DFT results

* Rh2ScSi2 (I4/mmm, No. 139), (100) face, film thickness 7.9 Å: BLYP (remark: doubtful: it includes the strain energy of another functional's geometry) surface energy 1.4 J/m2
* HfSrSb2 (R-3m, No. 166), (11-20) face, film thickness 4.2 Å: r2SCAN surface energy 0.6 J/m2
* InSc2N3 (Pmmn, No. 59), (010) face, film thickness 9.1 Å: r2SCAN+D3(BJ)+SOC surface energy 1.5 J/m2
* SnIn2TeO8 (Cmmm, No. 65), (010) face, film thickness 7.0 Å: MACE-MPA-0 (machine-learned potential) surface energy 0.4 J/m2
* NpBr3 (P6_3/m, No. 176), (0001) face, film thickness 8.7 Å: r2SCAN (remark: doubtful: it includes the strain energy of another functional's geometry) surface energy 0.0 J/m2
* CuYOSe (P4/nmm, No. 129), (100) face, film thickness 9.6 Å: SevenNet-0 (machine-learned potential) surface energy 0.8 J/m2
* Zr4N5 (C2/m), (001) surface, 20.4 Å film: HSE06 (remark: doubtful: it includes the strain energy of another functional's geometry) surface energy 1.3 J/m2
* Pd4W (I4/m, No. 87), (001) face, film thickness 3.8 Å: r2SCAN surface energy 2.1 J/m2
* Pd2TeSe6 (P-31m, No. 162), (11-20) face, film thickness 6.7 Å: HSE12s (remark: doubtful: it includes the strain energy of another functional's geometry) surface energy -0.1 J/m2
* ZnTi8Sb2 (C2/m, No. 12), (100) face, film thickness 13.5 Å: HSE06 (remark: doubtful: it includes the strain energy of another functional's geometry) surface energy 1.4 J/m2
* TiZrN (C2/m, No. 12), (001) face, film thickness 19.7 Å: vdW-DF-C09 (remark: doubtful: it includes the strain energy of another functional's geometry) surface energy 2.2 J/m2
* ordered InP0.8As0.2 (R-3m, No. 166), (11-20) face, film thickness 3.9 Å: HSE06 (remark: doubtful: it includes the strain energy of another functional's geometry) surface energy 0.4 J/m2
* PtAg2 (P2/m), (100) surface, 20.8 Å film: r2SCAN surface energy 1.1 J/m2
* SrBaPBr (R3m, No. 160), (11-20) face, film thickness 9.0 Å: r2SCAN surface energy 0.7 J/m2
* ordered In0.4Ga0.6P0.2Sb0.8 (R3m, No. 160), (11-20) face, film thickness 8.7 Å: rev-vdW-DF2 (remark: doubtful: it includes the strain energy of another functional's geometry) surface energy 0.4 J/m2
* In4AlN5 (I-4m2), (100) surface, 6.9 Å film: MACE-MPA-0 (machine-learned potential) (remark: doubtful: the cells may differ in a second way, such as a distortion that only some of them made, so their differences needn't come from the stated change) surface energy 1.4 J/m2
* CuPdLa2Ge2 (P-6m2, No. 187), (11-20) face, film thickness 6.4 Å: HSE06 (remark: doubtful: it includes the strain energy of another functional's geometry) surface energy 1.3 J/m2
* ordered In0.75Ga0.25P0.25As0.75 (P3m1, No. 156), (11-20) face, film thickness 8.4 Å: HSE06 surface energy 0.5 J/m2
* YScCSe (R3m), (11-20) surface, 7.1 Å film: r2SCAN+rVV10 surface energy 1.5 J/m2
* AuAg (P-3m1), (10-11) surface, 9.6 Å film: HSE06 (remark: doubtful: it includes the strain energy of another functional's geometry) surface energy 0.9 J/m2
* Si3C (Cmcm, No. 63), (001) face, film thickness 5.0 Å: PBEsol surface energy 1.6 J/m2
* InMgCa (Pnma, No. 62), (100) face, film thickness 7.7 Å: LDA (remark: doubtful: it includes the strain energy of another functional's geometry) surface energy 0.8 J/m2
* Cr2Sr3O8 (C2, No. 5), (100) face, film thickness 8.6 Å: PBEsol surface energy 0.6 J/m2
* Au2SiTe4 (I-42m), (101) surface, 5.2 Å film: r2SCAN+SOC (remark: doubtful: it includes the strain energy of another functional's geometry) surface energy 0.2 J/m2
* Ag2In (Pnma), (010) surface, 4.2 Å film: HSE06 (remark: doubtful: it includes the strain energy of another functional's geometry) surface energy 0.7 J/m2
* BeCuGaSe3 (Cm), (010) surface, 7.7 Å film: PBEsol surface energy 0.4 J/m2
* AgAu2Nb (P4/mmm, No. 123), (110) face, film thickness 8.1 Å: rMS-RPBEl (remark: doubtful: it includes the strain energy of another functional's geometry) surface energy 1.5 J/m2
* In2GaAlTe4 (I-42m), (100) surface, 12.4 Å film: PBEsol surface energy 0.2 J/m2
* Pb3SnS4 (R-3m), (10-10) surface, 4.8 Å film: LDA (remark: doubtful: it includes the strain energy of another functional's geometry) surface energy 0.4 J/m2
* NiCoAs (Pnma, No. 62), (010) face, film thickness 5.2 Å: r2SCAN+rVV10 surface energy 2.0 J/m2
* LaTa2Ru3 (P4/mmm), (110) surface, 8.9 Å film: HSE06 (remark: doubtful: it includes the strain energy of another functional's geometry) surface energy 2.1 J/m2
* CsF2 (I4/mmm), (001) surface, 14.2 Å film: r2SCAN+SOC surface energy 0.1 J/m2